Calculated properties

hexagonal NbSi2, geometry optimized at the r²SCAN level by r²SCAN + SOC + Boltzmann transport with a constant relaxation time (remark: the same calculation in r2SCAN missed its lab check on Hall coefficients for a constant mean free path; the mean Hall coefficient's sign depends on the scattering that is assumed) → ordinary low-field Hall coefficient RH for B ∥ a at 295 K (negative for electrons) -2.07 ×10⁻¹⁰ m³/C, low-field ordinary RH (295 K, H ∥ c) 2.93 ×10⁻¹⁰ m³/C, ordinary RH at 295 K (low-field limit, directional average, negative if electron-like) -0.404 ×10⁻¹⁰ m³/C
KRh2As2 [I4/mmm, no. 139], geometry optimized at the r²SCAN level by PBEsol + Boltzmann transport with a constant relaxation time (remark: the same calculation in r2SCAN missed its lab check on Hall coefficients for a constant mean free path; so anisotropic that a polycrystal's value can lie far from the mean) → ordinary low-field Hall coefficient RH for B ∥ a at 295 K (negative for electrons) -2.52 ×10⁻¹⁰ m³/C, low-field ordinary RH (295 K, H ∥ c) -5.66 ×10⁻¹⁰ m³/C, ordinary RH at 295 K (low-field limit, directional average, negative if electron-like) -3.56 ×10⁻¹⁰ m³/C
Y3Ru [Pnma], r2SCAN structure, axes c < a < b by PBEsol + Boltzmann transport with a constant relaxation time (remark: the same calculation in r2SCAN missed its lab check on Hall coefficients for a constant mean free path) → ordinary low-field Hall coefficient RH for B ∥ a at 295 K (negative for electrons) -7.74 ×10⁻¹⁰ m³/C, low-field Hall coefficient R0 for H ∥ b at T = 295 K -6.24 ×10⁻¹⁰ m³/C, low-field ordinary RH (295 K, H ∥ c) 1.28 ×10⁻¹⁰ m³/C, ordinary RH at 295 K (low-field limit, directional average, negative if electron-like) -4.23 ×10⁻¹⁰ m³/C
La2C3 [I-43d, no. 220], geometry optimized at the r²SCAN level by r²SCAN + SOC + Boltzmann transport with a constant mean free path (remark: the same calculation in r2SCAN missed its lab check) → low-field Hall coefficient R0 at T = 295 K -2.95 ×10⁻¹⁰ m³/C
BaAl2Ge2 [Pnma, no. 62], structure optimized with r2SCAN, axes chosen so that c > a > b by LAK + Boltzmann transport with a constant relaxation time (remark: the same calculation in r2SCAN missed its lab check on Hall coefficients for a constant mean free path; its Fermi surface is small, so slight doping could change this greatly; the mean Hall coefficient's sign depends on the scattering that is assumed; so anisotropic that a polycrystal's value can lie far from the mean) → ordinary low-field Hall coefficient RH for B ∥ a at 295 K (negative for electrons) 19.9 ×10⁻¹⁰ m³/C, low-field Hall coefficient R0 for H ∥ b at T = 295 K -91.1 ×10⁻¹⁰ m³/C, low-field ordinary RH (295 K, H ∥ c) -469 ×10⁻¹⁰ m³/C, ordinary RH at 295 K (low-field limit, directional average, negative if electron-like) -180 ×10⁻¹⁰ m³/C
C40 TaSi2 [P6222, no. 180], geometry optimized at the r²SCAN level by HSE06 + Boltzmann transport with a constant mean free path (remark: the same calculation in r2SCAN missed its lab check; the mean Hall coefficient's sign depends on the scattering that is assumed) → ordinary low-field Hall coefficient RH for B ∥ a at 295 K (negative for electrons) 1.35 ×10⁻¹⁰ m³/C, low-field ordinary RH (295 K, H ∥ c) 4.70 ×10⁻¹⁰ m³/C, ordinary RH at 295 K (low-field limit, directional average, negative if electron-like) 2.47 ×10⁻¹⁰ m³/C
Nb3Se4 [P63/m, no. 176], geometry optimized at the r²SCAN level by PBEsol + Boltzmann transport with a constant mean free path (remark: the same calculation in r2SCAN missed its lab check; the mean Hall coefficient's sign depends on the scattering that is assumed; so anisotropic that a polycrystal's value can lie far from the mean) → ordinary low-field Hall coefficient RH for B ∥ a at 295 K (negative for electrons) -4.30 ×10⁻¹⁰ m³/C, low-field ordinary RH (295 K, H ∥ c) -46.1 ×10⁻¹⁰ m³/C, ordinary RH at 295 K (low-field limit, directional average, negative if electron-like) -18.2 ×10⁻¹⁰ m³/C
YCuP2 [P4/nmm, no. 129], geometry optimized at the r²SCAN level by HSE06 + Boltzmann transport with a constant relaxation time (remark: the same calculation in r2SCAN missed its lab check on Hall coefficients for a constant mean free path; the mean Hall coefficient's sign depends on the scattering that is assumed; so anisotropic that a polycrystal's value can lie far from the mean; numerically unsure, as it hardly conducts in one direction) → ordinary low-field Hall coefficient RH for B ∥ a at 295 K (negative for electrons) -5.75 ×10⁻¹⁰ m³/C, low-field ordinary RH (295 K, H ∥ c) 0.712 ×10⁻¹⁰ m³/C, ordinary RH at 295 K (low-field limit, directional average, negative if electron-like) -3.60 ×10⁻¹⁰ m³/C
YAuSi [P63/mmc, no. 194], geometry optimized at the r²SCAN level by LAK + Boltzmann transport with a constant mean free path (remark: the same calculation in r2SCAN missed its lab check; the mean Hall coefficient's sign depends on the scattering that is assumed) → ordinary low-field Hall coefficient RH for B ∥ a at 295 K (negative for electrons) -6.56 ×10⁻¹⁰ m³/C, low-field ordinary RH (295 K, H ∥ c) 2.33 ×10⁻¹⁰ m³/C, ordinary RH at 295 K (low-field limit, directional average, negative if electron-like) -3.60 ×10⁻¹⁰ m³/C
gamma-ZrNiH3, r²SCAN geometry, a < c < b setting by LAK + Boltzmann transport with a constant relaxation time (remark: the same calculation in r2SCAN missed its lab check on Hall coefficients for a constant mean free path; a component's sign depends on the scattering that is assumed) → ordinary low-field Hall coefficient RH for B ∥ a at 295 K (negative for electrons) 0.088 ×10⁻¹⁰ m³/C, low-field Hall coefficient R0 for H ∥ b at T = 295 K -0.160 ×10⁻¹⁰ m³/C, low-field ordinary RH (295 K, H ∥ c) 1.93 ×10⁻¹⁰ m³/C, ordinary RH at 295 K (low-field limit, directional average, negative if electron-like) 0.620 ×10⁻¹⁰ m³/C
CaPtSb [Pnma], r2SCAN structure, axes b < a < c by PBEsol + Boltzmann transport with a constant relaxation time (remark: the same calculation in r2SCAN missed its lab check on Hall coefficients for a constant mean free path; a component's sign depends on the scattering that is assumed; so anisotropic that a polycrystal's value can lie far from the mean) → ordinary low-field Hall coefficient RH for B ∥ a at 295 K (negative for electrons) 7.52 ×10⁻¹⁰ m³/C, low-field Hall coefficient R0 for H ∥ b at T = 295 K 0.041 ×10⁻¹⁰ m³/C, low-field ordinary RH (295 K, H ∥ c) 3.39 ×10⁻¹⁰ m³/C, ordinary RH at 295 K (low-field limit, directional average, negative if electron-like) 3.65 ×10⁻¹⁰ m³/C
Y3WB7 [Cmcm, no. 63], r²SCAN geometry, a < c < b setting by LAK + Boltzmann transport with a constant mean free path (remark: the same calculation in r2SCAN missed its lab check) → ordinary low-field Hall coefficient RH for B ∥ a at 295 K (negative for electrons) -33.0 ×10⁻¹⁰ m³/C, low-field Hall coefficient R0 for H ∥ b at T = 295 K -68.3 ×10⁻¹⁰ m³/C, low-field ordinary RH (295 K, H ∥ c) -5.74 ×10⁻¹⁰ m³/C, ordinary RH at 295 K (low-field limit, directional average, negative if electron-like) -35.7 ×10⁻¹⁰ m³/C
LaPt2B2C [I4/mmm, no. 139], geometry optimized at the r²SCAN level by PBEsol + Boltzmann transport with a constant mean free path (remark: the same calculation in r2SCAN missed its lab check) → ordinary low-field Hall coefficient RH for B ∥ a at 295 K (negative for electrons) -2.19 ×10⁻¹⁰ m³/C, low-field ordinary RH (295 K, H ∥ c) -3.49 ×10⁻¹⁰ m³/C, ordinary RH at 295 K (low-field limit, directional average, negative if electron-like) -2.63 ×10⁻¹⁰ m³/C
BaPtAs2 [Cmcm, no. 63], geometry optimized at the r²SCAN level, axis convention c < a < b by r²SCAN + SOC + Boltzmann transport with a constant relaxation time (remark: the same calculation in r2SCAN missed its lab check on Hall coefficients for a constant mean free path; so anisotropic that a polycrystal's value can lie far from the mean) → ordinary low-field Hall coefficient RH for B ∥ a at 295 K (negative for electrons) -3.53 ×10⁻¹⁰ m³/C, low-field Hall coefficient R0 for H ∥ b at T = 295 K 0.968 ×10⁻¹⁰ m³/C, low-field ordinary RH (295 K, H ∥ c) 7.43 ×10⁻¹⁰ m³/C, ordinary RH at 295 K (low-field limit, directional average, negative if electron-like) 1.62 ×10⁻¹⁰ m³/C
Sr2Pb3 [P4/mbm, no. 127], geometry optimized at the r²SCAN level by r²SCAN + Boltzmann transport with a constant relaxation time (remark: this method missed its lab check on Hall coefficients for a constant mean free path) → ordinary low-field Hall coefficient RH for B ∥ a at 295 K (negative for electrons) 0.036 ×10⁻¹⁰ m³/C, low-field ordinary RH (295 K, H ∥ c) 11.2 ×10⁻¹⁰ m³/C, ordinary RH at 295 K (low-field limit, directional average, negative if electron-like) 3.77 ×10⁻¹⁰ m³/C
Ti2InN [P63/mmc, no. 194], geometry optimized at the r²SCAN level by HSE06 + Boltzmann transport with a constant mean free path (remark: the same calculation in r2SCAN missed its lab check) → ordinary low-field Hall coefficient RH for B ∥ a at 295 K (negative for electrons) -3.35 ×10⁻¹⁰ m³/C, low-field ordinary RH (295 K, H ∥ c) -4.53 ×10⁻¹⁰ m³/C, ordinary RH at 295 K (low-field limit, directional average, negative if electron-like) -3.74 ×10⁻¹⁰ m³/C